Simulation summary

Q: What does HISS give for a Ge vacancy near the interface of pseudomorphic Ge on Si(001) (0.7 Å into the Ge from interface 1, at a site bonded to 2 Ge + 2 Si) (remark: one site in one model; shallow levels aren't counted)?
A: The stable charge with the Fermi level at the VBM of Ge is 0.00 e and the stable charge with the Fermi level at the CBM of Ge is -2 e.

Task: estimate the TASK result for H_i in the interfacial region of Al2O3 on Ge(001) (0.2 Å into the Ge from interface 1, the upper (001) face of Ge against Al2O3, bonded to 1 O at charge +1, bonded to 1 Ge at charge -1) (remark: one site in one model; shallow levels aren't counted; its depth differs with its charge).
Answer: stable charge with the Fermi level at the VBM of Ge 1 e and stable charge with the Fermi level at the CBM of Ge -1 e

Q: What does DFT-HSE06 give for O_i in the interfacial region of GeO2 on Ge(001) (at a depth of 5.2 Å in amorphous GeO2 from interface 1, bonded to 1 Ge + 1 O for q = 0 and to 2 Ge for q = -2) (remark: one site in one model; shallow levels aren't counted; the defect moves or rebonds away from this site; its depth differs with its charge)?
A: The stable charge with the Fermi level at the VBM of Ge is 0.00 e and the stable charge with the Fermi level at the CBM of Ge is -2 e.